First-principles data

crystal	symmetry	system	functional	remark	substitution energy [eV]
In4Ga4Se7Te	P1, No. 1	zinc substitutional on indium (site 1 of 4), substitution level 1/8	PET-OMAD-S+D3(BJ) (machine-learned potential)	-	0.4
BaMgS2O8	R-3	Nb substituting for S, 1 in 8	r²SCAN+D3(BJ)	-	0.1
Ta5S8	-	Mo substituting for Ta (site 1 of 3) in a sheet, 1 in 10	vdW-DF2	doubtful: it includes the strain energy of another functional's geometry	0.5
Sc5SnBi4	I4/m	As substituting for Bi, 1 in 12	PET-OMAD-S (machine-learned potential)	-	-1.1
Mg3TiRh4	P4/mmm, No. 123	palladium substitutional on rhodium, substitution level 1/16	LDA	doubtful: it includes the strain energy of another functional's geometry	-0.4
D022 Pd3In	-	lead substitutional on indium, substitution level 1/8	SG4	doubtful: it includes the strain energy of another functional's geometry	0.7
TiMn2	Fd-3m	Mg substituting for Mn, 1 in 16	r2SCAN	doubtful	1.3
BiGaO3	Pcca	Cd substituting for Bi, 1 in 8	LDA	doubtful: it includes the strain energy of another functional's geometry	1.7
Zn2MnPN4	Fmm2, No. 42	indium substitutional on zinc, substitution level 1/8	HSE06	doubtful: it includes the strain energy of another functional's geometry	0.4
NiAs-type IrSb	-	platinum substitutional on iridium, substitution level 1/24	rMS-RPBEl	doubtful: it includes the strain energy of another functional's geometry	-0.6
Sr2H3NO6	P-62m	Ca substituting for Sr, 1 in 4	PET-OMat-S (machine-learned potential)	-	0.1
Y2Cu3Zn4Al	P-4m2	Ga substituting for Al, 1 in 4	HSE06	-	-0.1
Pd6SnTe2	Cm	Ti substituting for Sn, 1 in 4	HSE06	-	-0.4
antiferrodistortive STO	-	rhenium substitutional on titanium, substitution level 1/8	LDA	doubtful: it includes the strain energy of another functional's geometry	5.7
tantalum ditelluride	-	bismuth substitutional on tantalum in a sheet, substitution level 1/12	HSE06	-	1.4
Ba2Mg2Ga	P-1	Cd substituting for Ga, 1 in 6	HSE06	-	0.3